Computed values

In4Ga4SeTe7 (space group Pm, #6), Al_Ga (site 2 of 4), site fraction 1/8 / r2SCAN+D3(BJ) / lattice constant a: 7.188 Å / lattice constant b: 4.154 Å / lattice constant c: 17.42 Å / mean distance from the doped site to its 4 nearest neighbours: 2.669 Å / change in volume per atom: 0.201 %
omega-Ti, Co_Ti (11-fold site), site fraction 1/36 / MACE-MPA-0 (machine-learned potential) / substitution energy: -0.41 eV
BaAgGa6 (space group P4/mmm), neutral Ba vacancy, 32-atom cell, from the pure elements / r2SCAN+D3(BJ) (remark: doubtful: it includes the strain energy of another functional's geometry) / formation energy: 3.67 eV
wolframite-type ScNbO4 (space group P2/c), Mo substituting for Sc, 1 in 4 / DFT (PBEsol) / net spin moment of the cell: 3 μB / largest spin moment on one atom: 1.588 μB
Ge5Si4C (space group R3m), (11-20) surface, 7.6 Å film / HISS / calculated smallest direct gap: 0.429 eV
CuSn2 (space group Fm-3m, #225), (1 1 0) surface, 11.3 Å thin film / hybrid DFT (HSE06) (remark: doubtful) / density of states within about 0.2 eV of the Fermi level: 0.425 states/eV per atom
LiZrRhSn (space group F-43m, #216), (1 1 0) surface, 4.5 Å thin film / DFT (r2SCAN) / ionization potential: 3.08 eV
CaPtZn3 (space group Cmcm, #63), (1 1 0) surface, 10.3 Å thin film / DFT (r2SCAN) / density of states within about 0.2 eV of the Fermi level: 0.381 states/eV per atom
MgCd2Sn2Se5 (space group R3m), (11-20) surface, 4.1 Å film / DFT (PBEsol) / calculated band gap: 2.02 eV
ScGaSi2O7 (space group C2, #5) / hybrid DFT (HSE06) / hole mass (harmonic mean over directions): 2.080 m_e
MoNi2, slab cut parallel to the (001) plane, t_film ≈ 8 Å, surface ∥ parent {0001}_hex, Pt replacing the outermost Ni / DFT (LDA) / calculated band gap: 0.00 eV
CrRh4Ga3 (space group R-3m, #166), neutral Ga_Rh (8-fold site), 32-atom simulation cell, with respect to the elemental phases / DFT (PBEsol) / formation energy: 1.89 eV
YAlCO (space group P63mc), (11-20) surface, 3.4 Å film / hybrid DFT (HSE06) / mean distance to the nearest neighbour: 1.878 Å / distance between the film's outermost nuclei: 1.629 Å / shortest distance between two atoms: 1.731 Å
MgV4O10 (space group P-1), neutral O vacancy (site 3 of 5), 30-atom cell / hybrid DFT (HSE06) / mean outward shift of the defect site's first shell of neighbours: 0.307 Å / largest shift of a host atom: 0.547 Å
V2MoS6 (space group C2/m), sheet, 1 layer / rVV10 / formation energy: -0.82 eV/atom
Sc3HfZn4 (space group P4/mmm, #123), neutral Sc_Hf, 32-atom simulation cell, with respect to the elemental phases / DFT (PBEsol) / formation energy: -0.32 eV